DFT results

Task: estimate the r2SCAN result for trigonal SrZrTeO6 [P312].
Answer: theoretical maximum bandgap in the neighbourhood of the Fermi energy 3.427 eV and theoretical gap between the highest occupied and lowest unoccupied levels 3.427 eV

Task: estimate the PET-OMat-S (machine-learned potential) result for a (010) slab of monoclinic LiAg3Ru2O6 [C2/m] (film 8.9 angstroms in thickness).
Answer: surface energy per unit area 1.0 J m-2

Q: What does PBEsol give for orthorhombic TeO2 [Ima2]?
A: The lattice parameter a is 6.920 Å, the cell length b is 13.07 Å and the lattice parameter c is 4.340 Å.

Q: What does r2SCAN give for Pt2AgGa2 [P4/mbm]?
A: The electronic density of states near the Fermi level (within about 0.4 eV) is 0.219 states/eV per atom.

Task: estimate the HSE06 result for a (101) slab of tetragonal Ta4VMn5 [P4/mmm] (film 8.8 angstroms in thickness).
Answer: electronic density of states near the Fermi level (within about 0.2 eV) 0.309 states/eV per atom

Q: What does r²SCAN+D4 give for neutral interstitial aluminum in tetragonal InGa2AlSb4 [P-42m] (vs. pure elements, 32 atoms/cell)?
A: The ΔEf is 2.6 eV.

Task: estimate the r2SCAN result for Ti substituting for Mn in L12 MnNi3 [Pm-3m] (1 in 8).
Answer: electronic density of states near the Fermi level (within about 0.4 eV) 0.607 states/eV per atom, spin polarisation near the Fermi level -26.40 %, net μ_spin per cell 38.91 μ_B and maximum local spin moment 3.658 μ_B

Task: estimate the PBEsol result for Sc substituting for Al (site 2 of 5) in TiAl3 [I4/mmm] (4.17% Sc).
Answer: electronic density of states near the Fermi level (within about 0.4 eV) 0.475 states/eV per atom